Computed values

With rev-vdW-DF2, we obtain for Rh(CO) adsorbed on Al/Rh-terminated RhAl(110) precovered with 5.9 Al(CH3) per nm² (1.01 nm² cell) a shortest interfacial Rh–Al bond, adsorbate Rh to surface Al of 2.54 Å, a shortest Rh_ads–Rh_surf distance of 2.92 Å, a d_Rh–C of the adsorbed species of 1.87 Å and a d_C–O of the adsorbed species of 1.16 Å.